DFT results

Calculations on Al(CH3CH(CH2)CH3)2I adsorbed on Al/Cu-terminated θ-CuAl2(101) with r2SCAN+rVV10//rev-vdW-DF2 (remark: the same calculation in rev-vdW-DF2 missed its lab check on binding energies; some starts fell apart, so it may be short-lived) yield a harmonic-oscillator adsorption free energy at 10 Pa, 200 °C of -0.27 eV, a harmonic-oscillator adsorption free energy at 10 Pa, 300 °C of 0.02 eV and a harmonic-oscillator adsorption free energy at 10 Pa, 400 °C of 0.31 eV.
With rev-vdW-DF2, we obtain for NH<sub>3</sub> adsorbed on the Al/Ru termination of RuAl(110) (remark: this method missed its lab check on binding energies) a harmonic-oscillator adsorption free energy at 10 Pa, 200 °C of 0.05 eV, a harmonic-oscillator adsorption free energy at 10 Pa, 300 °C of 0.27 eV and a harmonic-oscillator adsorption free energy at 10 Pa, 400 °C of 0.48 eV.
With RPBE//rev-vdW-DF2, we obtain for RhCp(CO)2 adsorbed on Rh(100) (remark: the same calculation in rev-vdW-DF2 missed its lab check on binding energies; an adsorbate's ring lies on the surface, and has nearly left its metal) a harmonic-oscillator adsorption free energy at 10 Pa, 200 °C of -0.29 eV, a harmonic-oscillator adsorption free energy at 10 Pa, 300 °C of 0.01 eV and a harmonic-oscillator adsorption free energy at 10 Pa, 400 °C of 0.31 eV.
With RPBE//rev-vdW-DF2, we obtain for CpH adsorbed on Al/Cu-terminated η2-CuAl(001) (axes b < c < a) (remark: the same calculation in rev-vdW-DF2 missed its lab check on binding energies) a harmonic-oscillator adsorption free energy at 10 Pa, 200 °C of 0.74 eV, a harmonic-oscillator adsorption free energy at 10 Pa, 300 °C of 1.03 eV and a harmonic-oscillator adsorption free energy at 10 Pa, 400 °C of 1.30 eV.